Computed values

| crystal | space group | functional | calculated minimum direct band gap [eV] |
|---|---|---|---|
| Ge2ClF3 | C2221, no. 20 | DFT-HSE06 | 4.67 |
| SrCa2Bi2 | P-3m1, no. 164 | DFT-HSE06 | 1.44 |
| Cs2PdI2Cl4 | I4/mmm | DFT-HSE06 | 1.82 |
| PbGe2Br3Cl3 | P3, no. 143 | rev-vdW-DF2 | 2.45 |